Simulation summary

Crystal & Symmetry & Theory & Energy of mixing from Cu2ZnGeTe4 and Cu2ZnGeSe4 in the I-4 structure [meV/atom] \\
\hline
Cu$_2$ZnGeTe$_2$Se$_2$ & P1 & BEEF-vdW & 9.977 \\